Simulation summary

1. SnGeO₄ (Pmn2₁), (010) biaxial strain, ε∥ = +2%, ε⊥ = 0: GGA-PBE half-trace of the in-plane stress tensor (compression negative) 8.267 GPa
2. In₅Al₃N₈ (P3m1), +1.6% equibiaxial strain in (0001): PET-OMat-S (machine-learned potential) E(ε) − E(0) 6.077 meV per atom, half-trace of the in-plane stress tensor (compression negative) 4.187 GPa
3. Ni₃Al₄ (R-3m), shear strain of +2.25% between the [0001] and [1-100] directions: MEAM (force field) E(ε) − E(0) 1.348 meV per atom, shear stress τ 1.407 GPa
4. lanthanum sesquioxide (P6/mmm), relaxed from P321: GGA-PBE static dielectric constant 22.6; vs experimental value: La2O3 (P-3m1): static permittivity = 30 (approximate)